Within r²SCAN, an O atom (bonded to 2 In and 1 Ga; 3.99 Å from the defect) at an O vacancy (charge +2; the missing O was bonded to 2 In and 2 Zn; nearest metals In at 2.0 Å, Zn at 2.5 Å, In at 2.6 Å, Zn at 3.1 Å and Zn at 3.3 Å) in low-density amorphous structure of InGaZnO₄ at 5.53 grams per cubic centimetre (remark: not checked against measurements; a learned potential made the glass; includes a lasting rearrangement of the glass; without the cell's charged background, about 0.2 eV higher per unit of positive charge; with the core hole its sign may differ) is found to have an initial-state O 1s core-level shift (CLS) from the mean O binding energy in the defect-free film of 0.08 eV and an initial-state O 1s core-level binding energy shift relative to the same atom in the defect-free structure of -0.17 eV.